CH3CH2OH* dissociation into CH2CH2OH* + H* on the Rh(111) surface at an acac coverage of 1.9 nm⁻², 1.57 nm² cell, acac: acetylacetonate | rev-vdW-DF2 (remark: this method missed its lab check on clean surfaces' barriers; any barrier to entering the layer is left out) | E_a,app (from the gas-phase reactant): -0.19 eV
copper on the gallium site near the interface of a-Al2O3 on a-InGaZnO4, interface 2, depth 0.5 Å into a-InGaZnO4, 5 oxygen neighbors | DFT-HSE06 (remark: one site in one model; this method missed its lab check) | A_iso(63Cu) of the atom with the highest spin population, q = -1: -290.3 MHz
diamond cubic Si (Fd-3m), S on Si's site next to interstitial Ni, charge +1, spin 1/2, about C1 symmetry, nucleus: Si with 4 Si at 2.35 to 2.37 Å, 4.79 Å from the atom with the most spin | DD-PBE0 on HSE06 geometries | atomic spin population (Voronoi partitioning): 0.022 electrons
sublimation La2(OtBu)2(C5H5)4(s) → La2(OtBu)2(C5H5)4(g), molecular crystal, sp. gr. P21/c, Z(primitive) = 2, assumed isotypic with the Er analogue | rev-vdW-DF2 (remark: this method missed its lab check on differences between like compounds; probably too high, as the crystal has no thermal expansion or disorder; a very soft mode may overstate the entropy and pressure) | entropy of sublimation at 298 K and 1 bar: 256 J/(mol K)